Crystal	Symmetry	Case	Theory	Nearest-neighbour distance d$_{NN}$ of Ag (neighbour: Zn), charge +1 [Å]
ordered Mg$_{0.125}$Zn$_{0.875}$Se	F$\bar{4}$3m, #216	Ag$_{i}$, an ordered alloy	DD-RSH-CAM	2.66